crystal	symmetry	theory	formation energy [eV/atom]
C<sub>16</sub>H<sub>48</sub>Ge<sub>4</sub>Al<sub>2</sub>P<sub>2</sub>	P-1, triclinic	rVV10	-0.20